PBEsol run on Co3Pd [R-3m, No. 166], -1.5% biaxial strain in the (0001) plane finished: calculated energy band gap = 0.00 eV
PBE0 run on AlInPAs [Pmm2, No. 25], on the lattice of InAlPSb finished: calculated energy band gap = 1.45 eV
PBE0 run on Zn4STe3 [Pmm2, No. 25] finished: calculated energy band gap = 2.62 eV
HSE06@PBE run on ZnMg3O4 [Cmmm, No. 65], +0.5% uniaxial strain along [100] finished: calculated energy band gap = 4.97 eV